Computed values

Q: What does HSE give for an O atom (bonded to 1 Si at 1.62 Å and 2 Hf at 2.06 to 2.32 Å; 3.3 Å from the defect's centre; at the interface) at an O vacancy (charge -2; 0.2 Å into the monoclinic HfO2 from the interface) in a stack of m-HfO<sub>2</sub>(001)/a-SiO<sub>2</sub> heterostructure (remark: one small model of the interface)?
A: The O IAO charge (ground state) is -0.87 e.

Task: estimate the r²SCAN on HSE06 geometries result for silicon at the hafnium position in hafnium zirconate (HfZrO<sub>4</sub>) (Pc) (polar orthorhombic phase, Hf and Zr in alternate (001) planes, charge +1, spin 1/2, about C1 symmetry, nucleus: O with 1 Hf at 2.04 Å, 1 Zr at 2.14 Å and 1 O at 2.31 Å, with the most spin) (remark: in a test radical the isotropic part was over 25% off the all-electron value).
Answer: ¹⁷O hyperfine coupling (A<sub>xx</sub> + A<sub>yy</sub> + A<sub>zz</sub>)/3 -82.0 MHz and axial component of the ¹⁷O hyperfine tensor, (A∥ − A<sub>iso</sub>)/2 -104 MHz

Q: What does DD-PBE0 on HSE06 geometries give for a nitrogen antisite on the oxygen site in sinoite (disilicon dinitride oxide) (charge +1, spin 1, about Cs symmetry, nucleus: Si with 1 O at 1.62 Å and 3 N at 1.71 to 1.74 Å, 3.57 Å from the atom with the most spin, mean of 2 alike) (remark: HSE06, which gave the structure, may spread the hole too far)?
A: The ∫(ρ↑ − ρ↓) dV over the atom's Voronoi cell is 0.000 electrons.

Q: What does optB88-vdW//r²SCAN+rVV10 give for the reaction PhCOOH → C7H5O2* + H* (by O-H scission; PhCOOH = benzoic acid) on amorphous HfO<sub>2</sub> surface with an OH density of 6.7 nm⁻² (slab cell with a surface area of 1.19 nm²) (remark: not checked against measurements; one patch of a glass that a learned potential made; other bonds change too)?
A: The energy change of reaction from isolated reactants to adsorbed products is -1.55 eV.

Task: estimate the rev-vdW-DF2 result for Mo_n (n = 6) on an α-cristobalite SiO<sub>2</sub>(101) slab carrying 4.9 surface Si-CH<sub>3</sub> units per nm² (most favorable adsorption geometry found, cluster unreacted with the surface) (remark: the same calculation in r2SCAN+rVV10 missed its lab check; rests on an intact structure that is metastable against reacting with the surface).
Answer: energy gain per atom on clustering of isolated adatoms (positive if clustering is favourable) 3.50 eV, binding energy of one atom to the rest of the adsorbed cluster, relative to an isolated adatom (positive if bound) 4.80 eV, energy per atom above the bulk-metal reference 3.03 eV, energy released per atom on forming the adsorbed cluster from free gas-phase atoms (positive if exothermic) 3.73 eV, E_4 + E_2 − E<sub>N</sub> (adsorbed clusters, N the total number of atoms) 4.88 eV and E_3 + E_3 − E<sub>N</sub> (adsorbed clusters, N the total number of atoms) 6.93 eV

Q: What does r²SCAN+rVV10 give for the reaction MoO2Cl2 → MoO2Cl* + Cl* at a full inhibitor layer of acetylacetone (enol) (bound by Hacac → C5H7O2* + ½ H2; 2.4 per nm²) on pristine Pt(111) (slab cell with a surface area of 1.67 nm²) (remark: not checked against measurements; the inhibitors move aside, over an unknown barrier)?
A: The energy change of reaction from isolated reactants to adsorbed products is -1.01 eV.

Q: What does r²SCAN-D4//ωB97X-D3(BJ) give for the gas-phase formation of GeH<sub>3</sub>SiH<sub>3</sub> and SiH<sub>4</sub> from GeH<sub>4</sub> and Si<sub>2</sub>H<sub>6</sub> by silylation (remark: not checked against measurements)?
A: The enthalpy change of the reaction at 298 K is -12.8 kJ mol⁻¹.

Task: estimate the harmonic transition-state theory on r²SCAN+rVV10//rev-vdW-DF2 result for the fragmentation Ta(CH<sub>3</sub>O)<sub>3</sub>(NH<sub>3</sub>)(a) → Ta(CH<sub>3</sub>O)<sub>3</sub>(a) + NH<sub>3</sub>(a) on (10-11)-oriented ε-TaN with nitrogen termination (remark: the same calculation in rev-vdW-DF2 missed its lab check on barriers).
Answer: base-10 logarithm of the forward reaction rate constant in s⁻¹ at 200 °C 3.1, base-10 logarithm of the forward reaction rate constant in s⁻¹ at 300 °C 4.9, base-10 logarithm of the forward reaction rate constant in s⁻¹ at 400 °C 6.3 and common logarithm of the rate constant of the back reaction in s⁻¹ per site, at 300 °C and unit coverages -3.8